| formula | system | functional | remark | result |
|---|---|---|---|---|
| Y-doped zinc-blende AlN (16.7% of cations replaced) | zero external stress, random alloy modelled by one Al40Y8N48 SQS | LDA | not checked against measurements | lattice constant a 4.479 Å |
| Mg-doped layered hexagonal ZnO (4.17% of cation sites, layers held flat) | zero external stress, random alloy modelled by one Zn46Mg2O48 SQS | LDA | not checked against measurements | lattice constant a 3.375 Å; lattice constant c 4.407 Å |
| Mg/Ti co-doped rocksalt Al0.67Sc0.33N with 8.33% Mg and 8.33% Ti on the cation sites | zero external stress, random alloy modelled by one Al24Sc16Ti4Mg4N48 SQS | GGA-PBEsol | not checked against measurements | lattice constant a 4.245 Å |
| La-doped layered hexagonal Al0.75Sc0.25N (8.33% of cation sites, layers held flat) | in-plane cell vectors of the wurtzite phase's (0001) plane scaled by +3% biaxial strain, one special quasi-random Al32Sc12La4N48 cell | r²SCAN | not checked against measurements | lattice constant a 3.395 Å; lattice constant c 4.541 Å |